Compound, Space group, System, Theory, Remark, Net spin moment of the cell [μB], Largest spin moment on one atom [μB]
CuAu-ordered GaAlN2, "P-4m2, #115", "Vac_Ga^{0}, 32-atom cell", optB88-vdW, -, 3, 0.620
2H-MoSe2, "P63/mmc, #194", "Se_i^{0}, 24-atom cell", PBE+D3(BJ), doubtful, 0.138, 0.030
wurtzite CdO, P63mc, "neutral Cd vacancy, under -1% of biaxial strain in the (0001) plane, 36-atom cell", SCAN, -, 1.964, 0.278
rhombohedral BiFeO3, R3c, "neutral Fe-on-Bi antisite, 30-atom cell", PBE, -, 5, 3.853